Formula; Space group; Case; Theory; Remark; Result
Mg2MnO4; P4122; (110) surface; r2SCAN meta-GGA; may be polar; surface energy 1.78 J m⁻²
orthorhombic ZnGa2SnN4 (zinc gallium tin nitride); Pmn21, orthorhombic; -; r²SCAN+rVV10; -; net magnetization 0.00 μB/atom
orthorhombic Cs2GeCl4; Pnma, orthorhombic; non-spin-polarized; r²SCAN+rVV10; -; "crystal density 3.39 g/cc; cohesive energy per atom 3.35 eV per atom"
monoclinic Zr8C3N2; C2/m, monoclinic; -; r2SCAN meta-GGA; -; formation enthalpy -1.14 eV per atom
trigonal ZnCdMgBi2Br12; P312, trigonal; -; r2SCAN meta-GGA; -; volume per atom 32.2 Å³/atom
tetragonal Al8ZnPt4Ni6Ti(1110) surface; I4/mmm, tetragonal; -; RPBE; -; DFT-RPBE adsorption energy E_ads of O -0.82 eV
cubic Hf2SiN4; Fd-3m, cubic; -; GGA-PBEsol; -; volume per atom 11.4 Å³/atom
AuTi2(PO4)3; R-3c; -; HSE06 hybrid DFT; -; volume per atom 12.9 Å³/atom
orthorhombic CaBaSiO4; Pnma, orthorhombic; -; r2SCAN meta-GGA; -; "crystal density 4.35 g/cc; decomposition energy (negative if stable) 24 meV/atom; cohesive energy per atom 6.16 eV per atom"
monoclinic HgAg2GeSe2S2; P21, monoclinic; non-spin-polarized; r2SCAN meta-GGA; -; computed direct gap Eg^dir 0.60 eV
orthorhombic Ba2In2Se5 (barium indium selenide); Pna21, orthorhombic; (100) surface plane, alt. termination; r²SCAN+rVV10; -; surface energy 0.53 J m⁻²
orthorhombic InMgPTe; Pmn21, orthorhombic; -; r²SCAN+rVV10; -; "crystal density 4.27 g/cc; decomposition energy (negative if stable) 56 meV/atom; cohesive energy per atom 3.26 eV per atom"
orthorhombic U3ZrN4 (uranium zirconium nitride); Cmmm, orthorhombic; -; r2SCAN meta-GGA; -; formation enthalpy -1.64 eV per atom
tetragonal SnAlGaCdAs4(100) surface; I-4, tetragonal; -; r2SCAN meta-GGA; -; surface energy 0.71 J m⁻²
monoclinic ordered Mg0.5Cd0.5Te0.75Se0.25; C2, monoclinic; -; an optimally tuned hybrid (PBE-based, with a spin-orbit correction); -; computed difference between the minimum direct gap and the fundamental gap with the optimally tuned hybrid functional 0.00 eV
monoclinic Hg2GeTe2Se2(010) surface; C2, monoclinic; -; r²SCAN+rVV10; -; surface energy 0.34 J m⁻²